ZnIn₅S₈ in F-43m, cubic
functional: r²SCAN
elastic constant (C11): 84.9 GPa
elastic constant (C12): 61.7 GPa
elastic constant (C44): 27.6 GPa